Calculated properties

molybdenum disilicide [I4/mmm, tetragonal]
functional: PBEsol on rescaled r2SCAN geometries
enthalpy of formation: -0.60 eV/atom
measured: formation enthalpy = -31.48 kcal/mol (298 K)

niobium disilicide [P6_222, hexagonal]
functional: r2SCAN
enthalpy of formation: -0.53 eV/atom
measured: formation enthalpy = -0.464 eV/atom (298 K)

purple gold [Fm-3m, cubic]
functional: optB86b-vdW on r2SCAN geometries
enthalpy of formation: -0.44 eV/atom
measured: formation enthalpy = -30.2 kcal/mol (298 K)

NiSi2 [Fm-3m]
functional: r2SCAN+rVV10 on rescaled r2SCAN geometries
enthalpy of formation: -0.36 eV/atom
measured: formation enthalpy = -20.7 kcal/mol, or -0.299 eV/atom (CaF2 type)